We ran transition-state theory on r2SCAN+rVV10 (no better than guessing on published processes) on the initial uptake of TaCl5 after the inhibitor (dimethylamino)trimethylsilane (100 Pa; a full layer wherever it stays) on bare Mo(110) vs. a-SiO$_{2}$ (4.1 OH/nm²) (precursor pressure at the surface 10 Pa) (remark: this method missed its lab check on sticking probabilities; first steps on ideal surfaces, not a film's selectivity; one patch of a glass that a learned potential made; the slab has a lower form; this approach missed its lab check on selectivity; uptake on Mo(110) may be too high) and found that its log10 of the uptake rate on Mo(110) over that on SiO2 (250 °C) is 13.7.